Simulation summary

| Crystal | Space group | System | Method | Remark | Result |
|---|---|---|---|---|---|
| rhombohedral MnCoCa3O6 | R-3c, #167 | neutral missing O atom, supercell size: 44 atoms | r²SCAN+rVV10 | - | net μ_spin per cell 24 μB; largest atomic spin magnetic moment 3.067 μB |
| tetragonal MoHfN (1 1 0) surface | P4/nmm, #129 | 9.0 Å thick film | HSE06 | - | calculated band gap Eg 0.00 eV |
| scheelite-type ZrGeO4 | - | Re replacing Ge, sublattice concentration 1/8 | r²SCAN | - | substitution energy 3.01 eV |
| L12 Pd3Fe | - | Zr replacing Fe, sublattice concentration 1/8 | HSE12s | doubtful | net μ_spin per cell 32.36 μB |
| tetragonal Ni8Pt (1 0 0) surface | I4/mmm, #139 | 11.2 Å thick film | r²SCAN | - | surface energy σ 2.36 J/m² |
| rhombohedral RbCl | R3m, #160 | Se replacing Cl (site 2 of 2), sublattice concentration 1/14 | PBEsol | - | net μ_spin per cell 1 μB |
| LaSc2Ni | P4/mmm | (110) surface, 11.4 Å film | mBEEF | - | electron work function 3.17 eV |
| rhombohedral Pt4Co | R-3m, #166 | - | PBEsol | - | lattice parameter a 2.723 angstrom; cell parameter along the c axis 33.40 angstrom; calculated density 19.50 g cm⁻³; average nearest-neighbor distance ⟨dNN⟩ 2.638 angstrom; shortest interatomic distance 2.582 angstrom |
| Ru2RhCo2Al5 | P1 | Pt substituting for Co (14-fold site), 1 in 6 | r²SCAN+rVV10 | - | density of states N(E) averaged over approximately EF ± 0.4 eV 0.329 states/eV per atom |
| tetragonal FeVTi2 | P4/mmm, #123 | - | PBEsol | - | bulk modulus B0 173 GPa |
| tetragonal CoFeMn2 (1 0 0) surface | I-4m2, #119 | 3.5 Å thick film | r²SCAN | - | magnetization M 3.23 μB/atom |
| hexagonal BiSeBr | P6_3mc, #186 | 2D sheet, 3-layer-thick film | HSE06+D3 | doubtful | electron affinity 5.47 eV |
| cubic AlPdCoSc | F-43m, #216 | - | r²SCAN-L | - | density of states N(E) averaged over approximately EF ± 0.4 eV 0.370 states/eV per atom; spin polarization near EF 39.20 %; largest atomic spin magnetic moment 1.176 μB |
| orthorhombic OsOCl2 | Immm, #71 | - | r²SCAN+D3(BJ) | - | volume 18.4 Å3/atom |
| trigonal Cu2YLaO4 (11-20) surface | P-3m1, #164 | 9.2 Å thick film | HISS+SOC | - | calculated direct gap Eg,dir 3.842 eV |
| rhombohedral AlInSb2 | R3m, #160 | Pb replacing In, -1% equibiaxial strain in (0001) ∥ cubic {111}, replacing 1 in every 7 | SevenNet-0 (machine-learned potential) | - | substitution energy 0.48 eV |
| cubic RhAsS (0 0 1) surface | P2_13, #198 | 5.8 Å thick film | PBEsol | - | surface energy σ 1.23 J/m² |
| tetragonal Au4RuSc5 (1 0 1) surface | P4/mmm, #123 | 12.9 Å thick film | SG4 | doubtful: it includes the strain energy of another functional's geometry | surface energy σ 1.77 J/m² |
| monoclinic Ga2Si2O7 (1 1 0) surface | C2/m, #12 | 9.7 Å thick film | MACE-MPA-0 (machine-learned potential) | - | surface energy σ 0.40 J/m² |
| A15 Cr3Ge | - | - | LDA | - | density of states N(E) averaged over approximately EF ± 0.4 eV 0.744 states/eV per atom |
| SnPt3S4Se4 | P-3m1 | P substituting for S (site 1 of 2), 1 in 16 | rVV10 | - | substitution energy 0.42 eV |
| cubic SnTe2 | Pa-3, #205 | Se replacing Te, sublattice concentration 1/16 | PET-OMAD-S (machine-learned potential) | - | substitution energy -0.64 eV |
| tetragonal NbTaTe8 | P422, #89 | - | PET-OMAD-S (machine-learned potential) | - | θD from elastic constants 198.4 K |
| monoclinic MgCa3Ba4Ge4 | Pm, #6 | - | PET-OMAD-S (machine-learned potential) | - | bulk modulus B0 31 GPa |